Simulation summary

1. [Ni(HPO4)(H2O)5](aq), octahedral, triplet, ligand bound by 1 phosphoryl O, protonated at phosphoryl O; ligand, in any protonation state: phosphate: ωB97M-V/SMD//B3LYP-D4 with no outer waters Wiberg bond order from Ni to the ligand's phosphoryl O 0.21, WBI_min(Ni–OH2) 0.15, largest Wiberg index between nickel and any aqua ligand 0.17
2. conversion of adsorbed CHCHCHCHC and adsorbed oxygen into adsorbed CCHCHCHC and adsorbed OH on Co(0001): harmonic transition-state theory on optB88-vdW//rev-vdW-DF2 (remark: the same calculation in rev-vdW-DF2 missed its lab check on barriers; the program warned about an electronic state) log10 k_fwd (s⁻¹ per site, unit coverages) at 200 °C 2.8, log10 k_fwd (s⁻¹ per site, unit coverages) at 300 °C 4.7, log10 k_fwd (s⁻¹ per site, unit coverages) at 400 °C 6.0, log10 of the reverse rate constant in s⁻¹ at 300 °C, per site at unit coverages 3.1
3. HF2⁻-mediated Ti–O bond scission in the TiO2 model cluster Ti(OH)2F-OTi(OH)3 in water, 3 additional explicit H₂O, etchant at 1 mol L⁻¹, path starting with binding of the new group at the metal center: ωB97M-V/SMD//B3LYP-D4 (remark: this method missed its lab check; the change with temperature is unreliable; the metal has fewer neighbors than in many solids, so may react far more easily than its film; the metal may hold too few waters; ωB97M-V's barriers on metals are below measured ones; forms with a further bridge, which can be much lower, were left out) Gibbs energy of activation at 80 °C taken as the largest increase from the reactants or any preceding minimum 63.1 kJ/mol, log10 of the per-bond transition state theory rate in s⁻¹ at 80 °C in 1 M etchant 3.5
4. hydroxylated α-Al2O3(0001) with 15.3 bridging OH/nm², reaction O-H* + GaMe3 → O-GaMe2* + CH4 (first ligand exchange), periodic surface cell, 1.37 nm²: ωB97M-V//r2SCAN+rVV10 (remark: r2SCAN+rVV10 missed its lab check on barriers) activation barrier relative to the adsorbed state 1.29 eV, transition-state energy relative to the separated reactants 0.10 eV, Eb,rev referenced to the adsorbed products 1.40 eV, effective energy barrier including the desorption step (largest climb from any state to any later state) 1.29 eV